DFT results

SiO2(101) (α-cristobalite, 4.9 single silanols/nm²), band of the O-H stretch of weakly hydrogen-bonded OH bonded to Si (the higher in wavenumber of 2 such; 3 modes per cell) at the reacting site before the step O-H* + MoCl5 → O-MoCl4* + HCl, cell area 1.6 nm² by rev-vdW-DF2 (remark: not checked against measurements) => infrared intensity (per cell, field normal to the surface) 8.3 km/mol
hydroxylated m-HfO2(-111) with terminal and bridging OH coverages of 2.3 and 2.3 nm⁻², C atom (in C9H16HfN2; bonded to 3 H and N; one of 3 alike) of the adsorbed product of the step O-Hf(C5H5)(NMe2)2* + O → O-Hf(C5H5)(NMe2)(NMeCH2)* + OH (earlier: HfCp(NMe2)3 binds at O-H and loses NMe2 as HNMe2), surface concentration Γ = 0.76 nm⁻² by HSE06 ΔSCF on r²SCAN+rVV10 geometries (remark: its lab check passed, but had no case like this; the product may have lower forms) => core-level C 1s binding energy (from the vacuum level of the adsorbate-free surface, calibrated to one measured line) 290.34 eV